Compound & System & Theory & Remark & Calculated In s in-gap level position (majority spin, mean) relative to the valence band maximum [eV] & Calculated lower edge of the majority-spin In s in-gap level relative to the valence band maximum [eV] & Calculated top of the majority-spin In s impurity band in the band gap, measured from the valence band maximum [eV] & Occupation of the majority-spin In s level in the band gap [%] & In character of the majority-spin In s level in the band gap [%] \\
\hline
indium-doped c-ZnS (F-43m) (In on 6.25% of Zn sites, 1.6×10²¹ In atoms per cm³) & neutral dopants arranged periodically, fixed undoped r2SCAN cell, without spin-orbit interaction & TASK on r2SCAN geometries & not checked against measurements & 2.80 & 2.67 & 2.84 & 100 & 37 \\